1. Mn2Fe3Rh2Ni3 (space group P4/mmm): GGA-PBEsol (remark: without LO-TO splitting) highest-frequency Γ mode without LO–TO splitting 288 1/cm
2. Co3RuPtNi3 (space group Fmmm): MACE-MPA-0 (machine-learned potential) (remark: without LO-TO splitting) highest-frequency Γ mode without LO–TO splitting 246 1/cm